First-principles data

[B2GP-PLYP-D3(BJ)//ωB97X-D3(BJ)] gas-phase dissociation AlH2(hmds) → AlH(hmds) + H, hmds: bis(trimethylsilyl)amido (remark: not checked against measurements): 0 K bond dissociation energy = 3.53 eV
[harmonic transition-state theory on optB88-vdW//rev-vdW-DF2] reaction step from Al(CH₃)₃Cl* and Rh(CO)₂* to Al(CH₃)₂Cl* and Rh(CH₃)(CO)₂* on the Rh(111) facet (remark: the same calculation in rev-vdW-DF2 missed its lab check on barriers; a pose with a barely broken bond is lower; the barrier may be too low, as DFT didn't follow the whole path; only an estimate, as no saddle converged): log10 k_fwd (s⁻¹ per site, unit coverages) at 200 °C = 10.6, log10 k_fwd (s⁻¹ per site, unit coverages) at 300 °C = 10.9, log10 k_fwd (s⁻¹ per site, unit coverages) at 400 °C = 11.1
[rev-vdW-DF2] (0001) face of beta-Si₃N₄ carrying 6.0 NH₂ sites and 6.0 NH sites per nm², band of the symmetric C-H stretch of CH3 bonded to O (3 modes per cell) at the reacting site after the step N-H* + Hf(OMe)4 → N-Hf(OMe)3* + MeOH, 1.5 nm² per periodic cell (remark: not checked against measurements; the product may have lower forms): infrared intensity I_⊥ (per cell, field perpendicular to the surface plane) = 97 km/mol
[ωB97M-V//ωB97X-D3(BJ)] gaseous MoF4(NHMe), name: tetrafluoro(methylamido)molybdenum (remark: not checked against measurements): adiabatic electron affinity (AEA) = 2.50 eV